Relaxed structures from a DFT study of interstitial H near the interface of amorphous Al2O3 on β-Ga2O3(-201)

They can include metastable forms and reference structures, such as a clean host or a free molecule. Learned potentials proposed many of the starting structures, and made any amorphous part.

A periodic cell (Al96Ga120HO324, charge -1), relaxed in HSE06:
541
Lattice="10.9108 10.5813 0 -10.2616 10.5813 0 0 0 25.3893" pbc="T T T"
Al 0.459 9.939 0.021
Al 0.793 20.529 0.026
Ga -4.62 8.704 0.095
Ga 5.972 8.679 0.12
Ga 3.675 6.66 0.22
Ga 3.999 17.256 0.203
Ga -0.403 12.85 0.328
Ga -0.706 2.262 0.352
Ga 1.688 4.244 0.438
Ga -2.42 10.731 0.426
Ga 8.165 10.726 0.425
Ga 2.011 14.812 0.46
O -5.129 6.963 0.712
O 3.378 4.855 0.813
O 5.447 6.936 0.765
O 3.709 15.445 0.755
O -2.978 9.082 1.008
O 7.613 9.072 1.017
O 1.297 13.225 1.016
O 0.698 16.088 1.034
O 0.997 2.675 1.068
O 0.397 5.522 1.064
O 4.766 9.93 1.097
O -5.82 9.957 1.11
O 6.569 14.571 1.11
O -2.2 6.134 1.161
O -0.665 11.052 1.162
O 9.921 11.059 1.167
O -6.373 12.49 1.244
O 4.244 12.465 1.205
O -4.046 14.588 1.154
O -1.889 16.708 1.16
O 2.931 18.335 1.211
O 2.609 7.691 1.29
O -0.102 8.498 1.314
O -8.738 10.444 1.315
O 1.847 10.424 1.308
O -3.603 12.014 1.262
O 6.988 12.002 1.263
O 0.216 19.094 1.294
O -1.737 3.388 1.434
O -1.418 13.97 1.44
Ga -4.119 5.918 1.953
Ga 4.671 14.352 2.041
Ga -3.788 16.466 2.003
Ga -5.914 14.341 2.081
Ga -1.903 8.048 2.191
Ga -7.369 9.258 2.195
Ga 3.22 9.28 2.158
Ga -8.182 12.182 2.225
Ga 2.386 12.18 2.196
Ga 1.35 17.82 2.172
Ga -1.586 18.611 2.201
Ga 1.037 7.199 2.253
Ga -5.187 11.367 2.419
Ga 5.394 11.384 2.404
Ga -1.204 4.953 2.487
Ga -2.97 13.486 2.482
Ga 7.596 13.495 2.464
Ga -0.831 15.532 2.497
Ga 0.253 10.122 2.626
Ga 0.581 20.723 2.63
O 3.043 13.788 2.987
O 5.312 15.918 2.975
O 4.945 5.313 3.107
O -3.471 7.38 3.126
O 7.092 7.375 3.139
O 2.769 3.216 3.154
O -0.691 6.724 3.263
O -6.939 10.962 3.304
O 3.643 10.967 3.289
O -4.744 13.104 3.334
O 5.83 13.115 3.341
O 2.287 16.72 3.302
O -0.424 17.326 3.254
O -2.901 4.631 3.366
O 2.08 6.032 3.427
O -6.334 8.104 3.445
O 4.28 8.188 3.421
O 1.478 8.839 3.41
O -1.336 9.468 3.442
O 9.25 9.476 3.436
O -2.575 15.22 3.361
O 1.81 19.468 3.401
O 0.62 1.111 3.477
O -4.139 10.238 3.515
O 6.453 10.261 3.503
O 0.946 11.667 3.468
O -0.054 3.945 3.581
O -1.915 12.358 3.61
O 8.647 12.357 3.598
O 0.342 14.548 3.596
Ga 3.793 6.492 3.951
Ga -4.64 8.507 4.012
Ga 5.976 8.547 4.012
Ga 4.048 16.93 3.974
Ga -0.587 2.286 4.149
Ga 1.671 4.359 4.07
Ga -0.217 12.891 4.144
Ga 2.133 15.02 4.08
Ga -2.476 10.696 4.155
Ga 8.111 10.698 4.154
H 3.692 15.396 4.589
Ga -0.82 6.879 5.138
Ga 3.527 11.101 5.148
Ga -0.486 17.458 5.126
Ga -3.018 4.769 5.209
Ga -7.056 11.1 5.161
Ga -4.869 13.228 5.192
Ga 5.734 13.21 5.209
Ga -2.686 15.35 5.206
Ga 1.725 19.528 5.241
Ga 1.391 8.953 5.25
O -1.312 5.208 5.734
O 0.864 7.276 5.738
O 3.077 9.43 5.746
O -5.357 11.543 5.717
O 5.234 11.517 5.706
O 7.431 13.658 5.75
O -0.994 15.798 5.738
O 1.189 17.861 5.748
O -7.517 9.445 5.769
O -3.178 13.667 5.753
O 1.513 4.486 5.937
O 3.682 6.598 5.862
O -4.704 8.708 5.903
O 5.872 8.701 5.898
O -0.7 2.391 6.002
O -4.165 5.95 5.971
O -1.959 8.047 5.967
O 0.225 10.158 6
O -2.565 10.837 5.997
O 8.02 10.837 5.998
O -8.183 12.295 5.977
O 2.41 12.291 5.982
O -0.378 12.963 5.999
O -6.02 14.416 5.954
O 1.785 15.059 6.008
O -3.837 16.536 5.959
O 4.012 17.245 5.967
O -1.634 18.631 5.959
O 0.549 20.74 5.995
O 4.656 14.327 6.145
Ga 4.866 5.381 6.946
Ga 4.11 8.35 6.938
Ga 0.515 1.133 6.982
Ga 2.692 3.252 6.979
Ga -0.287 4.144 6.991
Ga 1.913 6.23 6.954
Ga -3.526 7.49 6.967
Ga 7.067 7.489 6.954
Ga -6.488 8.341 6.956
Ga -1.344 9.589 6.99
Ga 9.243 9.588 6.98
Ga -4.322 10.476 6.968
Ga 6.262 10.484 6.98
Ga 0.84 11.719 6.989
Ga -2.138 12.612 7.008
Ga 8.44 12.613 7.024
Ga 3.004 13.833 7.011
Ga 0.056 14.734 6.986
Ga 5.186 15.977 6.989
Ga 2.239 16.818 6.988
O 2.534 7.781 7.949
O 0.928 2.908 7.999
O -1.842 3.578 8.02
O 3.116 5.026 7.991
O 0.36 5.665 8.001
O -5.275 7.138 8.013
O 5.282 7.125 7.978
O -3.115 9.234 7.998
O 7.46 9.236 7.994
O -5.865 9.897 7.976
O 4.719 9.889 7.978
O -0.94 11.358 8.01
O 9.643 11.366 8.01
O -3.706 12.029 7.996
O 6.864 12.041 7.997
O 1.244 13.462 8.023
O -1.519 14.161 8.006
O 3.434 15.611 8.035
O 0.673 16.257 8.034
O 2.845 18.376 7.999
O -2.484 6.428 8.231
O -0.306 8.524 8.23
O 1.874 10.639 8.229
O -8.719 10.66 8.236
O -6.529 12.774 8.219
O -4.359 14.902 8.222
O -2.178 17.015 8.231
O 0.001 19.122 8.24
O 4.031 12.763 8.269
O 6.236 14.927 8.274
Ga -2.986 4.768 8.823
Ga -0.793 6.85 8.796
Ga 1.392 8.957 8.774
Ga -7.014 11.087 8.762
Ga 3.569 11.074 8.778
Ga -4.844 13.225 8.787
Ga 5.721 13.244 8.784
Ga -2.671 15.344 8.8
Ga -0.483 17.442 8.801
Ga 1.701 19.557 8.784
Ga 5.183 7.249 9.842
Ga 0.8 3.041 9.856
Ga 2.994 5.147 9.859
Ga -5.397 7.25 9.867
Ga -3.225 9.358 9.858
Ga 7.358 9.361 9.855
Ga -1.053 11.486 9.863
Ga 9.529 11.49 9.865
Ga 1.124 13.617 9.871
Ga 3.312 15.734 9.89
O 0.312 1.36 10.415
O 2.5 3.468 10.406
O 4.683 5.585 10.434
O -3.709 7.687 10.444
O 6.868 7.686 10.428
O -1.537 9.806 10.423
O 9.042 9.812 10.425
O 0.637 11.932 10.424
O 2.815 14.055 10.439
O 5 16.175 10.47
O -0.355 4.232 10.644
O -6.565 8.433 10.644
O 4.02 8.429 10.63
O 1.269 9.08 10.638
O -4.385 10.563 10.623
O 6.197 10.564 10.623
O -7.128 11.214 10.627
O 3.453 11.203 10.641
O -2.209 12.684 10.644
O 8.376 12.689 10.647
O 1.586 19.674 10.647
O -3.093 4.895 10.692
O 1.845 6.33 10.676
O -0.9 6.986 10.666
O -4.953 13.346 10.654
O 5.628 13.35 10.664
O -0.033 14.811 10.653
O -2.777 15.469 10.673
O 2.162 16.918 10.7
O -0.588 17.572 10.672
Ga -5.935 9.982 11.629
Ga 4.65 9.978 11.63
Ga -8.903 10.86 11.632
Ga 1.688 10.855 11.635
Ga -3.77 12.104 11.645
Ga 6.811 12.107 11.644
Ga -1.91 3.654 11.664
Ga 0.27 5.762 11.689
Ga -2.684 6.629 11.723
Ga 2.466 7.867 11.666
Ga -0.49 8.731 11.667
Ga -6.72 12.988 11.659
Ga 3.866 12.989 11.672
Ga -1.587 14.233 11.659
Ga -4.552 15.108 11.706
Ga 6.032 15.107 11.721
Ga 0.587 16.345 11.695
Ga -2.363 17.213 11.712
Ga 2.787 18.457 11.674
Ga -0.172 19.318 11.675
O 0.124 10.284 12.63
O -8.271 12.394 12.633
O 2.315 12.387 12.645
O 0.443 20.876 12.63
O -4.254 6.069 12.715
O -2.05 8.177 12.669
O -7.708 9.614 12.675
O 2.88 9.602 12.675
O -5.524 11.754 12.717
O 5.061 11.752 12.721
O -3.326 13.88 12.739
O 7.261 13.88 12.746
O -6.128 14.539 12.657
O 4.457 14.538 12.676
O -3.933 16.649 12.7
O -1.736 18.762 12.665
O -0.869 2.584 12.845
O -1.455 5.419 12.782
O 0.692 7.535 12.791
O -4.899 8.916 12.847
O 5.685 8.913 12.845
O -2.737 11.029 12.846
O 7.844 11.034 12.847
O -0.546 13.162 12.845
O -1.139 16.001 12.78
O 1.007 18.126 12.798
O 1.305 4.678 12.862
O 1.622 15.263 12.874
O 3.471 6.843 12.958
O 3.79 17.431 12.971
Ga -1.038 11.481 13.349
Ga 0.828 3 13.392
Ga -3.213 9.352 13.416
Ga 7.368 9.357 13.417
Ga 9.542 11.487 13.352
Ga 1.151 13.58 13.393
Ga 2.975 5.146 13.456
Ga -5.419 7.273 13.468
Ga 5.169 7.27 13.465
Ga 3.294 15.732 13.462
Al -7.792 9.733 14.442
Al 2.795 9.73 14.441
Al -5.59 11.791 14.519
Al 4.995 11.791 14.523
Al -3.369 13.961 14.535
Al 7.215 13.961 14.541
Al -1.439 5.495 14.601
Al 0.564 7.644 14.602
Al -1.116 16.076 14.599
Al 0.885 18.228 14.608
O -6.136 10.155 14.943
O 4.45 10.153 14.944
O -3.963 12.341 15
O 6.621 12.342 15.004
O -2.037 3.877 15.078
O 0.195 5.977 15.12
O -8.964 10.827 15.147
O 1.622 10.822 15.148
O -1.713 14.458 15.077
O 0.515 16.56 15.123
O 0.742 2.909 15.219
O 2.163 8.238 15.163
O -1.173 11.56 15.187
O 9.412 11.563 15.189
O 1.064 13.486 15.22
O -4.588 15.109 15.214
O 5.996 15.109 15.218
O 2.485 18.823 15.166
O 2.885 5.039 15.264
O -2.564 6.675 15.322
O -5.238 7.374 15.314
O 5.349 7.372 15.311
O -3.316 9.491 15.257
O 7.269 9.492 15.259
O 3.206 15.624 15.27
O -2.241 17.257 15.321
O -0.597 8.755 15.404
O -6.731 12.887 15.363
O 3.854 12.887 15.366
O -0.276 19.34 15.408
Al -4.145 6.069 15.919
Al -3.819 16.649 15.919
Al -8.404 12.292 16.009
Al 2.181 12.29 16.009
Al -2.949 11.255 16.111
Al 7.634 11.258 16.116
Al -6.197 14.477 16.105
Al 4.387 14.478 16.108
Al -0.94 2.733 16.211
Al -5.017 9.054 16.164
Al 5.569 9.053 16.164
Al -0.084 10.356 16.173
Al 10.501 10.36 16.175
Al -0.614 13.312 16.21
Al 1.369 5.159 16.447
Al -2.125 8.297 16.429
Al 8.46 8.298 16.431
Al 1.692 15.743 16.45
Al 2.337 8.315 16.966
Al 2.66 18.899 16.969
O 0.109 1.376 17.122
O -4.619 10.707 17.056
O 5.965 10.706 17.057
O 0.433 11.954 17.123
O -2.287 12.841 17.06
O 8.298 12.846 17.058
O -0.094 4.173 17.183
O -1.865 10.207 17.235
O 8.718 10.21 17.239
O 0.229 14.753 17.184
O 1.505 6.787 17.345
O -3.832 8.083 17.339
O 6.753 8.083 17.34
O -6.639 9.049 17.252
O 3.949 9.043 17.253
O 1.826 17.371 17.347
O 2.663 4.186 17.432
O -3.66 5.252 17.395
O 2.983 14.766 17.435
O -3.335 15.833 17.395
O 1.038 9.46 17.453
O -7.659 11.614 17.544
O 2.926 11.609 17.544
O 1.362 20.046 17.453
O -1.277 7.193 17.706
O -5.165 14.101 17.67
O 5.418 14.101 17.672
O -0.955 17.775 17.708
Al -6.17 10.718 17.907
Al 4.414 10.714 17.908
Al -3.285 13.985 18.082
Al 7.299 13.987 18.083
Al -9.187 11.012 18.285
Al 1.4 11.008 18.284
Al -2.382 5.948 18.361
Al -2.057 16.529 18.363
Al 3.816 4.118 18.73
Al 0.327 7.417 18.689
Al 4.136 14.699 18.731
Al 0.649 18.001 18.693
Al -2.471 11.116 18.815
Al 8.113 11.116 18.82
Al -0.371 4.107 18.913
Al -0.047 14.688 18.914
O -2.122 4.259 18.97
O -1.798 14.838 18.971
Al -3.96 8.272 19.11
Al 6.627 8.271 19.112
O -3.638 12.495 19.161
O 6.946 12.494 19.157
O 0.112 5.746 19.555
O 2.104 7.905 19.62
O 0.433 16.328 19.557
O 2.425 18.491 19.618
O 4.171 5.564 19.665
O -3.111 6.806 19.72
O -5.668 8.343 19.697
O 4.921 8.341 19.707
O -3.04 9.63 19.7
O 7.543 9.631 19.705
O -5.899 11.025 19.655
O 4.685 11.02 19.654
O 4.49 16.147 19.661
O -2.785 17.387 19.722
O 0.455 2.876 19.857
O -0.282 8.583 19.916
O -1.124 11.265 19.887
O 9.459 11.269 19.892
O 0.779 13.457 19.859
O 0.036 19.169 19.918
O -9.105 10.759 19.953
O 1.485 10.757 19.952
O -6.785 13.52 19.998
O 3.797 13.517 19.997
Al 3.607 7.178 20.117
Al 3.929 17.762 20.111
Al -5.05 12.645 20.272
Al 5.531 12.644 20.264
Al 1.929 3.068 20.818
Al 1.229 9.105 20.84
Al -6.178 9.714 20.784
Al 4.41 9.713 20.79
Al 2.252 13.651 20.823
Al 1.549 19.687 20.843
Al -0.069 1.274 20.904
Al -1.529 9.602 20.861
Al 9.055 9.607 20.868
Al 0.258 11.855 20.902
O -4.464 14.295 20.967
O 6.12 14.299 20.954
Al 5.023 5.296 21.342
Al 0.316 5.818 21.303
Al 5.344 15.881 21.338
Al 0.639 16.397 21.306
Al -2.606 6.494 21.394
Al -2.281 17.079 21.397
O 1.655 4.658 21.664
O 1.98 15.241 21.667
O -1.355 5.233 21.83
O -6.495 6.867 21.788
O 4.088 6.86 21.797
O -7.676 9.429 21.754
O 2.911 9.422 21.758
O -1.036 15.813 21.831
O -1.935 8.025 21.912
O 0.008 10.234 21.909
O -1.623 18.615 21.923
O 0.332 20.822 21.915
O 1.562 1.827 21.953
O 0.9 7.314 22.001
O -4.865 12.049 21.966
O 5.723 12.047 21.952
O 1.88 12.406 21.954
O 1.212 17.903 21.992
O -4.185 6.238 22.07
O 6.401 6.238 22.073
O -5.039 9.32 22.057
O 5.539 9.316 22.076
O -1.096 2.207 22.236
O -0.784 12.782 22.231
O -2.445 10.535 22.321
O 8.14 10.546 22.32
Al -4.107 10.643 22.741
Al 6.48 10.647 22.741
Al 5.922 13.709 22.742
O 4.276 4.404 22.76
Al 5.477 7.646 22.822
Al -5.108 7.654 22.811
Al -4.675 13.705 22.759
O 4.602 14.984 22.752
Al -1.704 3.731 22.896
Al -1.398 14.304 22.89
Al 2.636 4.761 23.164
Al -1 11.217 23.209
Al 9.581 11.227 23.216
Al 2.964 15.342 23.173
O -3.403 3.683 23.465
Al -7.496 9.413 23.547
O -3.094 14.262 23.482
Al 3.097 9.405 23.55
Al 1.726 1.724 23.677
Al 0.97 7.366 23.733
Al -1.961 8.299 23.659
Al 2.048 12.304 23.68
Al 1.288 17.954 23.726
Al -1.642 18.877 23.673
O -3.67 7.986 23.961
O 6.91 7.965 23.982
O 2.045 3.413 24.143
O -7.224 11.115 24.098
O 3.368 11.108 24.089
O 2.365 13.994 24.141
O 2.187 6.13 24.211
O -0.729 7.039 24.236
O -6.321 8.179 24.155
O 4.258 8.152 24.176
O 2.515 16.733 24.187
O -0.412 17.616 24.234
O 1.832 19.543 24.239
O 1.522 8.945 24.258
O 0.55 11.594 24.338
O 0.229 1.033 24.355
O -0.855 4.153 24.405
O -1.171 9.724 24.395
O 9.41 9.732 24.399
O -5.013 12.99 24.405
O 5.595 12.977 24.375
O -0.559 14.716 24.401
O -4.414 10.498 24.489
O 6.188 10.486 24.49
O -2.013 12.25 24.678
O 8.584 12.254 24.679
Al -5.79 11.542 25.15
Al 4.814 11.536 25.125
Al -3.466 13.442 25.144
Al 7.136 13.438 25.12
Al -1.008 5.658 25.299
Al -0.709 16.227 25.291
